Calculated properties

HSE06 run on TaW2Mo3 in P4/mmm finished: theoretical band gap = 0.00 eV
LDA run on ordered Si0.5Ge0.125Sn0.375 in No. 35, +4.5% biaxial strain in the (001) plane finished: density of states within about 0.2 eV of the Fermi level = 0.044 states/eV per atom, energy relative to the unstrained cell = 34.10 meV/atom, mean in-plane stress, positive in tension = 4.652 GPa
GFN1-xTB (tight binding) run on Al4BAs5 in No. 160 finished: elastic constant C44 = 20.78 GPa, Poisson's ratio (Hill average) = 0.354, Vickers hardness (empirical estimate) = 3.881 GPa, longitudinal speed of sound in a polycrystal = 5.264 km/s, transverse speed of sound in a polycrystal = 2.504 km/s, elastic Debye temperature = 309.0 K
MVS run on TiPtS2Te2 in No. 156 finished: density of states within about 0.2 eV of the Fermi level = 0.499 states/eV per atom, spin polarisation near the Fermi level = 69.07 %, largest spin moment on one atom = 0.250 μB
MACE-MPA-0 (machine-learned potential) run on Nb4B2SnS in P-6m2 (remark: without LO-TO splitting) finished: highest zone-center phonon = 415 cm-1
PBEsol run on Pt2Ni2AgIrAl6 in No. 107 finished: volume = 13.5 Å³/atom
rev-vdW-DF2 run on HfSnSSe3 in No. 156, at 2 GPa finished: theoretical band gap = 0.22 eV
M11 run on Mg3GeN3 in No. 148 finished: theoretical band gap = 7.17 eV